Simulation summary

- IrCoTi2Li2Si2 in P-4m2, #115: DFT-r2SCAN bulk over shear modulus 1.60, longitudinal sound speed 6.72 km/s, transverse sound speed 3.92 km/s, mean sound speed 4.35 km/s, Debye temperature 560 K, minimum lattice thermal conductivity 1.5 W/(m K)
- AlNi6Fe in P4/mmm, #123: DFT-r2SCAN (remark: metallic, and in good metals electrons carry most of the heat) bulk over shear modulus 1.95, longitudinal sound speed 6.48 km/s, transverse sound speed 3.58 km/s, mean sound speed 3.99 km/s, Debye temperature 535 K, minimum lattice thermal conductivity 1.5 W/(m K)